PET-OMat-S (machine-learned potential) predicts that Ba2Au2SnSbGe4 (Amm2) has an atomic volume of 26 Å³/atom.